DFT results

HSE gives rhombohedral La₂CdPtO₆ (space group R-3, #148) (uniaxially strained by -2.4% along [1-100]) a calculated band-gap energy of 3.34 eV.
PBEsol+D3(BJ) gives monoclinic PbCd₃S₄ (space group Pm, #6) (remark: doubtful: it includes the strain energy of another functional's geometry) a ΔHf of -0.54 eV atom⁻¹.